Calculations on the aqueous cleavage of the Ge-H bond of GeH(GeH3)2-H (a cluster model of germanium) by HF with HCl (reactants plus 3 explicit H2O, preformed etchant complex conc. 1 M, direct non-adduct route) with r²SCAN-D4/SMD//B3LYP-D4 (remark: this method missed its lab check) yield a Gibbs energy of the reactant complex relative to the separated reactants (25 °C) of 32.4 kJ/mol, a Gibbs energy of the transition state relative to the separated reactants (Ge-F forms, Ge-H breaks and 3 H transfers, 25 °C) of 108.5 kJ/mol and a Gibbs energy of the product complex relative to the separated reactants (25 °C) of 21.5 kJ/mol.
With ωB97M-V/SMD//B3LYP-D4, we obtain for the aqueous-phase reaction of the HF₂⁻ anion with the cyclic silicon nitride cluster Si(OH)₂NH(SiH₂NH) that breaks the Si–N bond of Si(OH)₂-NH (microsolvated by 3 extra waters, 1 mol/L etchant, associative route) (remark: this method missed its lab check) a Gibbs energy of the reactant complex relative to the separated reactants (25 °C) of 20.9 kJ/mol, a Gibbs energy of the first transition state relative to the separated reactants (Si-F forms, 25 °C) of 39.2 kJ/mol, a Gibbs energy of the intermediate relative to the separated reactants (adduct, 25 °C) of -69.5 kJ/mol, a Gibbs energy of the second transition state relative to the separated reactants (Si-N breaks, 25 °C) of -53.8 kJ/mol and a Gibbs energy of the product complex relative to the separated reactants (25 °C) of -109.2 kJ/mol.